Calculated properties

Task: estimate the HSE06 hybrid DFT result for the (010) surface of Mg3Au2Zn4 (C2/m) (4.3 Å film).
Answer: WF 3.87 eV